Q: What does TM give for La2PdZnSb2O2 (P-4m2)?
A: The volume is 20.5 Å³/atom.

Q: What does r²SCAN+D3(BJ) give for C18H10Cl2N2 (P21/c)?
A: The hole effective mass (harmonic mean over directions) is 3.305 m₀.